Calculated properties

When a pair made of an interstitial F atom and an interstitial H atom in wurtzite gallium mononitride (charge +1, spin 1/2, about C1 symmetry, nucleus: Ga with 4 N at 1.92 to 1.95 Å, 4.38 Å from the atom with the most spin) is calculated with PBEsol on HSE06 geometries (remark: a lower, rearranged state exists), the quadrupole coupling eQVzz/h of ⁶⁹Ga is 4.81 MHz and the net spin on the atom (in its Voronoi cell) is 0.004 electrons.